DFT results

formula	space group	system	theory	electronic DOS in a window of about ±0.2 eV centered on the Fermi energy [states/eV per atom]
orthorhombic Mo5AlTi	Fmm2	at a pressure of 6 GPa	DFT-LDA	0.700
orthorhombic Cu2Ca3O5	Immm	-	DFT-LDA	0.230
rhombohedral NiCoGe2Si2	R3m	(0001) plane strained biaxially by +3%	vdW-DF2	0.301
monoclinic GeTl2S4	C2/m	-	MS2	0.143